Calculated properties

- AlIn2La6 [No. 157], neutral indium monovacancy (V(In)), 27-atom supercell: r2SCAN density of states within about 0.4 eV of the Fermi level 1.181 states/eV per atom